DFT results

1. YSi<sub>2</sub> [P6/mmm]: RPBE density of states within about 0.4 eV of the Fermi level 0.525 states/eV per atom
2. Sn<sub>2</sub>S<sub>2</sub>SeTe [P1], point defect As<sub>S</sub> (site 4 of 4), substituted fraction x = 1/8: optB88-vdW density of states within about 0.4 eV of the Fermi level 0.268 states/eV per atom
3. IrCoCuAl<sub>3</sub> [P4mm], point defect Ga<sub>Al</sub> (next to 4 Cu and 4 Ir), substituted fraction x = 1/12: LDA density of states within about 0.4 eV of the Fermi level 0.331 states/eV per atom, net spin moment of the cell 0.003 μB, largest spin moment on one atom 0.001 μB
4. LiBeIrCu [F-43m]: RPBE density of states within about 0.4 eV of the Fermi level 0.262 states/eV per atom
5. FeCSe<sub>3</sub> [R-3c], point defect B<sub>C</sub>, substituted fraction x = 1/6: GGA-PBEsol density of states within about 0.4 eV of the Fermi level 0.553 states/eV per atom, spin polarisation near the Fermi level 12.11 %, net spin moment of the cell 8.341 μB, largest spin moment on one atom 1.382 μB
6. NbW<sub>3</sub>Se<sub>8</sub> [Pmm2]: r2SCAN+rVV10 density of states within about 0.4 eV of the Fermi level 0.265 states/eV per atom
7. hexagonal close-packed Al, (10-10) facet, 4.9 Å thick film: GGA-PBE density of states within about 0.4 eV of the Fermi level 0.489 states/eV per atom
8. Ta<sub>2</sub>PdSe<sub>6</sub>, point defect Cl<sub>Se</sub> (site 3 of 3) in a sheet, doped with 5.56% chlorine: optB88-vdW density of states within about 0.4 eV of the Fermi level 0.204 states/eV per atom